First-principles data

Crystal; System; Method; Remark; Result
(0001) surface of α-quartz SiO₂ with 9.7 geminal silanols per nm², after 6.3 OH/nm² have been substituted by Cl; one impact of a neutral 25 eV Ar atom, incident along the normal, aimed at a point 0.1 Å from the highest Si atom, on a line that passes 1.97 Å from Cl 2.7 Å above the top and 1.32 Å from H 1.7 Å above the top, slab at 0 K, depths below the host's highest atom, negative above it; r2SCAN molecular dynamics; one trajectory, not a mean; "distance from the projectile to its nearest atom (at 37.8 fs) 2.42 Å; distance from the projectile to its nearest atom (at 44.2 fs) 2.08 Å; distance from the projectile to its nearest atom (at 51.1 fs) 1.81 Å; distance from the projectile to its nearest atom (at 89.9 fs) 2.54 Å; distance from the projectile to its nearest atom (at 211.4 fs) 3.07 Å; distance from the projectile to its nearest atom (at 290.9 fs) 3.07 Å"
initially bare monoclinic HfO2(-111), after adding 10.7 HF per nm²; one impact of a neutral 50 eV Ar atom, incident along the normal, on a line that passes 1.26 Å from H 0.3 Å below the top and 1.79 Å from F 0.2 Å below the top, slab at 0 K, depths below the host's highest atom, negative above it; r2SCAN molecular dynamics; one trajectory, not a mean; "distance from the projectile to its nearest atom (at 26.6 fs) 1.55 Å; distance from the projectile to its nearest atom (at 27.8 fs) 1.56 Å; distance from the projectile to its nearest atom (at 47.2 fs) 2.02 Å; distance from the projectile to its nearest atom (at 75 fs) 2.60 Å; distance from the projectile to its nearest atom (at 107.6 fs) 3.23 Å; distance from the projectile to its nearest atom (at 129.6 fs) 3.50 Å"
clean Mo(110); one impact of a neutral 25 eV Ne atom, incident along the normal, aimed at a point 0.1 Å from the highest Mo atom, on a line that passes 0.10 Å from Mo at the top and 1.47 Å from Mo 2.1 Å below the top, slab at 0 K, depths below the host's highest atom, negative above it; r2SCAN molecular dynamics; one trajectory, not a mean; "distance from the projectile to its nearest atom (at 28.7 fs) 2.55 Å; distance from the projectile to its nearest atom (at 34.7 fs) 3.47 Å; distance from the projectile to its nearest atom (at 40.8 fs) 4.13 Å"
(100) face of Si₀.₅Ge₀.₅ with a dimer reconstruction of 2×1 periodicity and one chemisorbed chlorine per dimer atom; one impact of a neutral 50 eV Ar atom, incident along the normal, aimed at a point 0.1 Å from the highest atom, which is Cl, on a line that passes 0.10 Å from Cl 2.0 Å above the top and 0.75 Å from Ge at the top, slab at 0 K, depths below the host's highest atom, negative above it; r2SCAN molecular dynamics; one trajectory, not a mean; "distance from the projectile to its nearest atom (at 0.8 fs) 3.67 Å; distance from the projectile to its nearest atom (at 5 fs) 3.02 Å; distance from the projectile to its nearest atom (at 9.2 fs) 2.38 Å; distance from the projectile to its nearest atom (at 13.5 fs) 1.76 Å; distance from the projectile to its nearest atom (at 18.8 fs) 1.33 Å; distance from the projectile to its nearest atom (at 20 fs) 1.36 Å"